Calculated properties

Crystal & System & Functional & Remark & ²H quadrupole coupling constant C_Q [MHz] & Electric field gradient asymmetry parameter \\
\hline
amorphous InGaZnO$_4$ & H atom (neighbours In at 1.85 Å (which has 4 O), In at 1.90 Å (4 O); nearest O at 2.59 and 2.60 Å) at interstitial H (charge -1; as H on metal; nearest metals In at 1.8 Å, In at 1.9 Å, Ga at 3.1 Å, Ga at 3.2 Å and Zn at 3.4 Å) & HSE06 on r2SCAN geometries & such values missed their lab check, which had only other elements; a learned potential made the glass; usually not the lowest form at this charge; includes a lasting rearrangement of the glass & 0.064 & 0.33 \\